{"formula": "ScCoB2", "sg": "Pnma, no. 62", "xc": "r²SCAN", "calculated density [g cm⁻³]": 5.20, "energy relative to competing phases [meV per atom]": 28, "cohesive energy E_c [eV per atom]": 5.95, "DOS at the Fermi level [per eV per atom]": 0.21}
{"formula": "IrBe2B2", "sg": "I4/mmm, no. 139", "case": "no spin", "xc": "r²SCAN", "calculated density [g cm⁻³]": 9.17, "cohesive energy E_c [eV per atom]": 5.29, "DOS at the Fermi level [per eV per atom]": 0.244}
{"formula": "TlBAs2", "sg": "I-42d, no. 122", "xc": "r²SCAN", "calculated density [g cm⁻³]": 7.41, "energy relative to competing phases [meV per atom]": 237, "cohesive energy E_c [eV per atom]": 3.35}
{"formula": "Ba7Ir12B12", "sg": "R-3m", "xc": "r²SCAN", "calculated density [g cm⁻³]": 9.91, "energy relative to competing phases [meV per atom]": -6, "cohesive energy E_c [eV per atom]": 6.21, "DOS at the Fermi level [per eV per atom]": 0.24}
{"formula": "NaAlSnSe4", "sg": "I-4, no. 82", "xc": "r²SCAN+rVV10", "calculated density [g cm⁻³]": 4.01, "energy relative to competing phases [meV per atom]": 29, "cohesive energy E_c [eV per atom]": 3.59}
{"formula": "Ca2Pd4P3", "sg": "I-4m2, no. 119", "xc": "r²SCAN", "calculated density [g cm⁻³]": 6.17, "energy relative to competing phases [meV per atom]": -12, "cohesive energy E_c [eV per atom]": 4.39, "DOS at the Fermi level [per eV per atom]": 0.35}
{"formula": "YPd2Si2", "sg": "I4/mmm, no. 139", "xc": "r²SCAN", "calculated density [g cm⁻³]": 7.00, "energy relative to competing phases [meV per atom]": -71, "cohesive energy E_c [eV per atom]": 5.31, "DOS at the Fermi level [per eV per atom]": 0.44}
{"formula": "LiGa3Sb2Se2", "sg": "P-4m2, no. 115", "xc": "r²SCAN", "calculated density [g cm⁻³]": 4.90, "energy relative to competing phases [meV per atom]": 53, "cohesive energy E_c [eV per atom]": 3.12}
{"formula": "half-Heusler MgPtSn", "xc": "r²SCAN", "calculated density [g cm⁻³]": 8.99, "energy relative to competing phases [meV per atom]": -36, "cohesive energy E_c [eV per atom]": 4.28, "DOS at the Fermi level [per eV per atom]": 0.41}
{"formula": "Cu2ZnBr2Cl2", "sg": "Fmm2, no. 42", "xc": "r²SCAN+D4", "calculated density [g cm⁻³]": 4.37, "energy relative to competing phases [meV per atom]": 39}
{"formula": "MgRu2Si2", "sg": "I4/mmm, no. 139", "xc": "r²SCAN", "calculated density [g cm⁻³]": 6.00, "energy relative to competing phases [meV per atom]": 34, "cohesive energy E_c [eV per atom]": 5.26, "DOS at the Fermi level [per eV per atom]": 0.19}
{"formula": "Ga4SnTeSe3", "sg": "Pa-3, no. 205", "xc": "r²SCAN+rVV10", "calculated density [g cm⁻³]": 5.29, "energy relative to competing phases [meV per atom]": 64, "cohesive energy E_c [eV per atom]": 3.39}
{"formula": "BiAl(BO3)2", "sg": "R-3", "xc": "r²SCAN", "calculated density [g cm⁻³]": 5.76, "energy relative to competing phases [meV per atom]": 3, "cohesive energy E_c [eV per atom]": 6.01}
{"formula": "rock-salt LaSb", "sg": "Fm-3m", "xc": "r²SCAN+rVV10", "calculated density [g cm⁻³]": 6.20, "energy relative to competing phases [meV per atom]": -274, "cohesive energy E_c [eV per atom]": 5.01, "DOS at the Fermi level [per eV per atom]": 0.07, "experiment": "cohesive energy = 913 kJ/mol, or 4.73 eV per atom (heats of formation)"}
{"formula": "Rb2ZnTiSe4", "sg": "C2, no. 5", "xc": "r²SCAN", "calculated density [g cm⁻³]": 3.91, "energy relative to competing phases [meV per atom]": -19, "cohesive energy E_c [eV per atom]": 3.55}
{"formula": "orthorhombic Bi2Se3", "sg": "Pnma", "xc": "r²SCAN+D4", "calculated density [g cm⁻³]": 7.56, "energy relative to competing phases [meV per atom]": 12, "experiment": "Bi2Se3 (paraguanajuatite, R-3m): density = 7.68 g/cm³ (single crystal)"}
{"formula": "Ti3SnO", "sg": "Pm-3m", "xc": "r²SCAN", "calculated density [g cm⁻³]": 6.21, "energy relative to competing phases [meV per atom]": 92, "cohesive energy E_c [eV per atom]": 5.30, "DOS at the Fermi level [per eV per atom]": 0.74}
{"formula": "Be4B2C", "sg": "P-3m1", "xc": "r²SCAN", "calculated density [g cm⁻³]": 2.40, "energy relative to competing phases [meV per atom]": 163, "cohesive energy E_c [eV per atom]": 5.03, "DOS at the Fermi level [per eV per atom]": 0.04}
{"formula": "Tl4SrV2O8", "sg": "R-3m", "xc": "r²SCAN+rVV10", "calculated density [g cm⁻³]": 7.20, "energy relative to competing phases [meV per atom]": 6, "cohesive energy E_c [eV per atom]": 5.05}
{"formula": "BaBO2(OH)", "sg": "P21/c, no. 14", "xc": "r²SCAN", "calculated density [g cm⁻³]": 4.47, "energy relative to competing phases [meV per atom]": -10, "cohesive energy E_c [eV per atom]": 5.71}
{"formula": "sodium azide", "sg": "Cm, no. 8", "xc": "r²SCAN", "calculated density [g cm⁻³]": 1.92, "energy relative to competing phases [meV per atom]": 29, "cohesive energy E_c [eV per atom]": 3.96, "experiment": "NaN3 (R-3m): density = 1.8 g/cm³"}
{"formula": "PbSn2", "sg": "I41/amd, no. 141", "xc": "r²SCAN", "calculated density [g cm⁻³]": 6.56, "energy relative to competing phases [meV per atom]": 88, "cohesive energy E_c [eV per atom]": 3.02, "DOS at the Fermi level [per eV per atom]": 0.12}
{"formula": "Li2BaCu2Si2", "sg": "R-3m, no. 166", "xc": "r²SCAN", "calculated density [g cm⁻³]": 4.20, "energy relative to competing phases [meV per atom]": 59, "cohesive energy E_c [eV per atom]": 3.46, "DOS at the Fermi level [per eV per atom]": 0.60}
{"formula": "Be8P2Se5", "sg": "P42/nmc, no. 137", "xc": "r²SCAN+rVV10", "calculated density [g cm⁻³]": 3.72, "energy relative to competing phases [meV per atom]": 4, "cohesive energy E_c [eV per atom]": 4.18}
{"formula": "Cs2LiAlBr6", "sg": "Fm-3m, no. 225", "xc": "r²SCAN", "calculated density [g cm⁻³]": 4.23, "energy relative to competing phases [meV per atom]": 54, "cohesive energy E_c [eV per atom]": 3.15}
{"formula": "Rb2UTiO6", "sg": "R3m, no. 160", "xc": "r²SCAN", "calculated density [g cm⁻³]": 6.58, "energy relative to competing phases [meV per atom]": 78, "cohesive energy E_c [eV per atom]": 5.79}
{"formula": "SrIn2P2", "sg": "R-3m", "xc": "r²SCAN", "calculated density [g cm⁻³]": 4.77, "energy relative to competing phases [meV per atom]": -69}
{"formula": "PbHgP2Se6", "sg": "Pc", "xc": "r²SCAN", "calculated density [g cm⁻³]": 5.91, "energy relative to competing phases [meV per atom]": 37, "cohesive energy E_c [eV per atom]": 2.79}
{"formula": "Y7C3OI6", "sg": "Pmma, no. 51", "xc": "r²SCAN+rVV10", "calculated density [g cm⁻³]": 5.10, "energy relative to competing phases [meV per atom]": -1, "cohesive energy E_c [eV per atom]": 5.32, "DOS at the Fermi level [per eV per atom]": 0.24}
{"formula": "Lu3ScBi4", "sg": "Pm-3m, no. 221", "xc": "r²SCAN", "calculated density [g cm⁻³]": 9.99, "energy relative to competing phases [meV per atom]": 8, "cohesive energy E_c [eV per atom]": 4.15, "DOS at the Fermi level [per eV per atom]": 0.12}
{"formula": "Sn2OF2", "sg": "P21/m, no. 11", "xc": "r²SCAN+rVV10", "calculated density [g cm⁻³]": 5.94, "energy relative to competing phases [meV per atom]": 18, "cohesive energy E_c [eV per atom]": 4.34, "experiment": "Sn2OF2 (C2/m): density = 5.11 g/cm³ (single crystal, measured density)"}
{"formula": "monoclinic scandium oxyfluoride", "sg": "P21/c, no. 14", "xc": "r²SCAN", "calculated density [g cm⁻³]": 3.87, "energy relative to competing phases [meV per atom]": -28, "cohesive energy E_c [eV per atom]": 6.66}